Crystal & System & Method & Remark & Result \\
\hline
individual W atom on the (100) surface of Mo & - & transition-state theory on PBEsol & the same calculation in r2SCAN+rVV10 missed its lab check on barriers; the prefactor is assumed, and may be tenfold off & single-path rate of place exchange between adatom and surface atom at 25 °C 6.8e-14 s⁻¹; single-path rate of place exchange between adatom and surface atom at 100 °C 9.5e-09 s⁻¹; single-path rate of place exchange between adatom and surface atom at 250 °C 0.0070 s⁻¹; single-path rate of place exchange between adatom and surface atom at 400 °C 12 s⁻¹ \\
gas-phase dissociative ionization e⁻ + ZnMe2(NCMe) → ZnMe(NCMe)⁺ + CH3 + 2 e⁻ & NCMe: acetonitrile & r2SCAN-D4//ωB97X-D3(BJ) & not checked against measurements & thermochemical threshold E$_{th}$(0 K) 7.76 eV \\
amorphous indium gallium zinc oxide with an atomic ratio of In:Ga:Zn = 4:2:3 & O atom (bonded to 2 In and 2 Ga; 2.92 Å from the defect) at an O vacancy (charge 0; the missing O was bonded to 3 In and 1 Zn; nearest metals In at 1.9 Å, In at 2.2 Å, Zn at 2.3 Å, In at 2.3 Å and Zn at 3.2 Å) & LAK on r2SCAN geometries & such values missed their lab check; a learned potential made the glass; it may ionize in a larger cell & C_Q(¹⁷O) 2.25 MHz \\
surface decomposition of MoO$_2$Cl* to MoO$_2$* + Cl* on the Si termination of Mo$_5$Si$_3$(110) & - & optB88-vdW//rev-vdW-DF2 & the same calculation in rev-vdW-DF2 missed its lab check; the saddle is mainly another motion than the bond's breaking & E$_{TS}$ − E$_{IS}$, with the adsorbed reactant as initial state 0.68 eV \\